Q: What does r2SCAN+rVV10//rev-vdW-DF2 give for H2 adsorbed on Mo(321) precovered with 10.8 O per nm² (1.11 nm² cell) (remark: the same calculation in rev-vdW-DF2 missed its lab check on clean surfaces)?
A: The adsorbate binding energy (negative = attractive) is -0.36 eV.

Q: What does r2SCAN+rVV10 give for Hf(NEt2)4 adsorbed on TiN(111), with a full layer of O in the places of the next N, and H on one O in three (coverage 0.62 per nm², intact) (remark: not checked against measurements; an idealized termination; at best metastable, as a reacted form is lower in r2SCAN+rVV10)?
A: The electronic adsorption energy ΔE_ads, exothermic negative is -1.46 eV.

Q: What does RPBE-D3//r2SCAN+rVV10 give for C₂H₄ on a free-standing MoS₂ monolayer (coverage 0.72 per nm², intact) (remark: not checked against measurements)?
A: The electronic adsorption energy ΔE_ads, exothermic negative is -0.22 eV.

Q: What does RPBE-D3//r2SCAN+rVV10 give for GaMe3 adsorbed on fluorinated bixbyite In2O3(111), with 10.1 F per nm² (coverage 0.56 per nm², intact) (remark: not checked against measurements; one of several forms of this termination; at best metastable, as a reacted form is lower in r2SCAN+rVV10; a bond of the surface opens)?
A: The electronic adsorption energy ΔE_ads, exothermic negative is -0.70 eV.

Task: estimate the RPBE result for NH₃ on the clean (001) surface of tetragonal β-Mo₂N-type W₂N (coverage 0.68 per nm², intact) (remark: the same calculation in r2SCAN+rVV10 missed its lab check; the surface is metastable, as it has a lower form).
Answer: electronic adsorption energy ΔE_ads, exothermic negative -0.96 eV

Q: What does r2SCAN+rVV10 give for RuCp2 adsorbed on hydroxylated α-Al2O3(0001), with 15.3 bridging OH per nm² (coverage 0.73 per nm², intact) (remark: not checked against measurements)?
A: The electronic adsorption energy ΔE_ads, exothermic negative is -0.83 eV.

Task: estimate the vdW-DF2 result for EtOH adsorbed on Ru(0001), with a quarter layer of O in hcp hollows (2×2) (coverage 0.99 per nm², intact) (remark: not checked against measurements).
Answer: electronic adsorption energy ΔE_ads, exothermic negative -0.86 eV

Q: What does r2SCAN+rVV10//rev-vdW-DF2 give for Ni(dmap)2 adsorbed on Al/Ni-terminated NiAl(110) (dmap: 1-dimethylamino-2-propoxide) (remark: the same calculation in rev-vdW-DF2 missed its lab check)?
A: The adsorbate binding energy (negative = attractive) is -2.50 eV and the formation energy w.r.t. Ni(s) + CH₄(g) + H₂O(g) + NH₃(g) + H₂(g) is 8.32 eV.

Q: What does r2SCAN+rVV10 in VASP give for adsorbed AlCl₃ on rutile TiO₂(110) after chlorination to 2.6 terminal plus 2.6 bridging Cl per nm² (coverage 0.87 per nm², intact) (remark: not checked against measurements; depends on the slab's thickness; counts from the monomer, though the vapour can be largely dimers)?
A: The electronic adsorption energy ΔE_ads, exothermic negative is -1.78 eV.

Task: estimate the r2SCAN+rVV10 result for In(NMe2)3 adsorbed on hydroxylated wurtzite ZnO(0001), with 5.6 bridging OH per nm² (coverage 0.92 per nm², intact) (remark: not checked against measurements; the slab has an unscreened polarization field; counts from the monomer, though the vapour can be largely dimers; a bond of the surface opens).
Answer: electronic adsorption energy ΔE_ads, exothermic negative -3.88 eV

Task: estimate the RPBE-D3//r2SCAN+rVV10 result for H2O adsorbed on hydroxylated monoclinic ZrO2(-111), with 4.5 bridging OH per nm² (coverage 0.75 per nm², intact) (remark: not checked against measurements; a bond of the surface opens).
Answer: electronic adsorption energy ΔE_ads, exothermic negative -1.00 eV

Q: What does rev-vdW-DF2 give for tricarbonyl(1,3-cyclohexadiene)ruthenium adsorbed on Co(0001), with a full layer of H in fcc hollows (coverage 1.19 per nm², intact) (remark: not checked against measurements)?
A: The electronic adsorption energy ΔE_ads, exothermic negative is -0.54 eV.

Task: estimate the rev-vdW-DF2//r2SCAN+rVV10 result for O₂ on (2×1) Si₀.₅Ge₀.₅(100) with the dimer dangling bonds saturated by chlorine, one Cl per dimer atom (coverage 0.82 per nm², intact) (remark: not checked against measurements; one random arrangement of the alloy; at best metastable, as a reacted form is lower in r2SCAN+rVV10; a bond of the surface opens).
Answer: electronic adsorption energy ΔE_ads, exothermic negative -1.03 eV

Q: What does HSE06-D3//r2SCAN+rVV10 give for pyridine adsorbed on AlN(0001), with NH2 on three in four of the top Al atoms and NH3 on the rest (coverage 1.00 per nm², intact) (remark: not checked against measurements; the slab has an unscreened polarization field)?
A: The electronic adsorption energy ΔE_ads, exothermic negative is -0.52 eV.

Task: estimate the RPBE-D3//r2SCAN+rVV10 result for H2 adsorbed on hydroxylated monoclinic HfO2(-111), with 2.3 terminal OH, 2.3 bridging OH and 2.3 H2O per nm² (coverage 0.76 per nm², intact) (remark: not checked against measurements).
Answer: electronic adsorption energy ΔE_ads, exothermic negative -0.10 eV

Q: What does optB88-vdW//rev-vdW-DF2 give for Al(C₂H₅)₂Cl on Al/Co-terminated CoAl(110) (remark: the same calculation in rev-vdW-DF2 missed its lab check)?
A: The adsorbate binding energy (negative = attractive) is -1.76 eV and the formation energy w.r.t. Al(s) + CH₄(g) + HCl(g) + H₂(g) is -0.26 eV.

Q: What does RPBE-D3//r2SCAN+rVV10 give for hexafluorobutadiene adsorbed on α-cristobalite SiO2(101) with 4.9 Si-CH3 per nm² (coverage 0.61 per nm², intact) (remark: not checked against measurements; at best metastable, as a reacted form is lower in r2SCAN+rVV10)?
A: The electronic adsorption energy ΔE_ads, exothermic negative is -0.26 eV.

Task: estimate the r2SCAN+rVV10 result for N₂H₄ on Si(100)-(2×1) where every dimer carries one NH₂ on one atom and one H on the other, the NH₂ always on the same side of the row (coverage 0.85 per nm², intact) (remark: not checked against measurements).
Answer: electronic adsorption energy ΔE_ads, exothermic negative -0.51 eV

Q: What does r2SCAN+rVV10 give for adsorbed H₂S on bare amorphous InGaZnO₄ (coverage 0.86 per nm², intact) (remark: not checked against measurements; one small patch, and a learned potential made the glass; at best metastable, as a reacted form is lower in r2SCAN+rVV10)?
A: The electronic adsorption energy ΔE_ads, exothermic negative is -0.91 eV.

Q: What does r2SCAN+rVV10//rev-vdW-DF2 give for AlH₃ surface species on an Al₃Ta(110) slab with aluminum termination (remark: the same calculation in rev-vdW-DF2 missed its lab check)?
A: The adsorbate binding energy (negative = attractive) is -2.44 eV and the formation energy relative to Al(s) and H₂(g) is -0.89 eV.

Task: estimate the rev-vdW-DF2//r2SCAN+rVV10 result for Zr(NEtMe)4 adsorbed on bare Cu2O(111) (coverage 0.81 per nm², intact) (remark: not checked against measurements; the surface is metastable, as it has a lower form).
Answer: electronic adsorption energy ΔE_ads, exothermic negative -2.84 eV

Task: estimate the RPBE//rev-vdW-DF2 result for SiI₃CH₃ surface species on a Mo₃Si(110) slab with silicon termination (remark: the same calculation in rev-vdW-DF2 missed its lab check).
Answer: adsorbate binding energy (negative = attractive) -0.51 eV and ΔE_form (ref. CH₄(g), SiH₄(g), HI(g), H₂(g)) -2.10 eV

Q: What does vdW-DF2 give for SiPh(OMe)3 adsorbed on bare Cu(111) (coverage 0.67 per nm², intact) (remark: the same calculation in r2SCAN+rVV10 missed its lab check)?
A: The electronic adsorption energy ΔE_ads, exothermic negative is -0.83 eV.

Task: estimate the r2SCAN+rVV10//rev-vdW-DF2 result for SiCl₃N(CH₃)₂ on Co/Si-terminated CoSi(100) (remark: the same calculation in rev-vdW-DF2 missed its lab check; an adsorbed state has a lower form, perhaps behind a barrier; the slab's lower magnetic state isn't used).
Answer: adsorbate binding energy (negative = attractive) -1.17 eV and formation energy relative to CH₄(g), NH₃(g), SiH₄(g), HCl(g) and H₂(g) -2.17 eV

Q: What does RPBE//rev-vdW-DF2 give for HCl adsorbed on Si-terminated C54-TiSi2(111) precovered with 10.3 Cl per nm² (1.36 nm² cell) (remark: the same calculation in rev-vdW-DF2 missed its lab check on clean surfaces; the surface itself rearranges; the layer rearranges into a lower form than its reference; an adsorbed state may be short-lived; the layer has a lower arrangement that the search missed; may include a further rebuilding of the surface)?
A: The adsorbate binding energy (negative = attractive) is 0.08 eV and the adsorption energy difference from the bare surface (positive if weaker) is 0.05 eV.

Task: estimate the ωB97M-V//r2SCAN+rVV10 result for trimethyl(pyrrolidino)silane adsorbed on amorphous Si3N4 with 4.3 NH2 and 4.3 NH per nm² (coverage 0.86 per nm², intact) (remark: not checked against measurements; one small patch, and a learned potential made the glass; the surface is metastable, as it has a lower form).
Answer: electronic adsorption energy ΔE_ads, exothermic negative -0.92 eV

Q: What does RPBE//rev-vdW-DF2 give for an adsorbed I atom on Ni/Si-terminated NiSi(111) in the presence of preadsorbed Si (2.6 atoms nm⁻²) (1.16 nm² cell) (remark: the same calculation in rev-vdW-DF2 missed its lab check on clean surfaces)?
A: The adsorbate binding energy (negative = attractive) is -2.06 eV and the adsorption energy difference from the bare surface (positive if weaker) is 0.27 eV.

Task: estimate the optB88-vdW//rev-vdW-DF2 result for adsorbed MoF₆ on tetragonal MoSi₂(112) (Si termination, Si precoverage 16.9 nm⁻²) (1.24 nm² cell) (remark: the same calculation in rev-vdW-DF2 missed its lab check on clean surfaces; the layer rearranges into a lower form than its reference; the layer has a lower arrangement that the search missed).
Answer: adsorbate binding energy (negative = attractive) -2.51 eV

Task: estimate the rev-vdW-DF2 result for CH₃OH on Co/Si-terminated CoSi₂(110) (remark: this method missed its lab check).
Answer: adsorbate binding energy (negative = attractive) -0.66 eV and E_f [CH₄(g)/H₂O(g)/H₂(g) reference] 0.51 eV

Task: estimate the HSE06-D3//r2SCAN+rVV10 result for O2 adsorbed on amorphous Si2N2O with 1.7 NH2, 3.4 OH and 3.4 NH per nm² (coverage 0.85 per nm², intact) (remark: not checked against measurements; one small patch, and a learned potential made the glass; the surface is metastable, as it has a lower form; at best metastable, as a reacted form is lower in r2SCAN+rVV10).
Answer: electronic adsorption energy ΔE_ads, exothermic negative -0.12 eV

Task: estimate the RPBE//rev-vdW-DF2 result for Ni(dmap)2 adsorbed on Si-terminated NiSi2(111) (dmap: 1-dimethylamino-2-propoxide) (remark: the same calculation in rev-vdW-DF2 missed its lab check).
Answer: adsorbate binding energy (negative = attractive) 0.05 eV and formation energy w.r.t. Ni(s) + CH₄(g) + H₂O(g) + NH₃(g) + H₂(g) 12.63 eV

Task: estimate the ωB97M-V//r2SCAN+rVV10 result for Mo(CO)6 adsorbed on Ge(100)-(2×1), with one H on each dimer atom (coverage 0.78 per nm², intact) (remark: not checked against measurements).
Answer: electronic adsorption energy ΔE_ads, exothermic negative -0.53 eV